Al3InO6 (C2/m); DFT-HSE06; mean bond length at the Al site for 5-fold coordination: 1.892 Å; mean bond length at the In site for 5-fold coordination: 2.171 Å
monoclinic WAlSe$_4$ (C2/m); DFT-r2SCAN; mean bond length at the Al site for 5-fold coordination: 2.476 Å
Al5Ga3Ge4O20 (P1); DFT-r2SCAN; mean bond length at the Al site for 5-fold coordination: 1.873 Å
Y2Cu4AlGa3 (Amm2); DFT-PBEsol; mean bond length at the Al site for 5-fold coordination: 2.429 Å